compound & space group & theory & remark & net magnetic moment μ [μB/atom] \\
\hline
Ti$_{2}$Nb$_{7}$S$_{14}$ & Cmcm & r2SCAN meta-GGA & the magnetic order is undecided & 0.07 \\
CoGaB & P2$_{1}$/m & r2SCAN meta-GGA & - & 0.00 \\
Cs$_{4}$Li$_{2}$Cu$_{5}$AlF$_{24}$ & P2/m & r2SCAN+U & the magnetic order is undecided & 0.00 \\
SmRu$_{2}$B$_{2}$ & Fddd & r2SCAN meta-GGA & 4f moments left out & 0.00 \\
BaNiC & C2/m & r2SCAN meta-GGA & the magnetic order is undecided & 0.00 \\
CoHf$_{2}$O$_{5}$ & P2$_{1}$/m & r2SCAN+U & - & 0.00 \\
TiNi2Si2Bi & P4mm & r2SCAN meta-GGA & the magnetic order is undecided & 0.02 \\
Nb$_{3}$Mo & Fm-3m & r2SCAN meta-GGA & - & 0.00 \\
Zr$_{3}$Ti$_{2}$Mn$_{3}$ & Cm & r2SCAN meta-GGA & - & 0.08 \\
BiCrBPTe$_{6}$ & P2$_{1}$ & r2SCAN+rVV10 & the magnetic order is undecided & 0.31 \\
Fe3Ni8 & C2/m & r2SCAN meta-GGA & - & 1.31 \\
LiSm$_{2}$YTe$_{5}$ & C2/c & r2SCAN meta-GGA & 4f moments left out & 0.00 \\
Fe$_{3}$Ru$_{3}$Ag & Pmm2 & r2SCAN meta-GGA & the magnetic order is undecided & 1.15 \\
Ge4Se3S & P-1 & r2SCAN+rVV10 & - & 0.00 \\
Mg3FeInN4 & P-1 & r2SCAN meta-GGA & - & 0.00 \\
Ba$_{2}$NiRuTe$_{6}$ & P2$_{1}$2$_{1}$2 & r2SCAN meta-GGA & - & 0.00 \\